Computed values

r²SCAN+D3(BJ) predicts that an atomically thin sheet of monoclinic W2MoReS8 in #6 (2 layers) has a work function of 4.15 eV.

DFT-PBE gives the (11-20) face of trigonal Cs2PtC2 in #164 (8.6 Å film) a surface energy of 0.28 J/m2.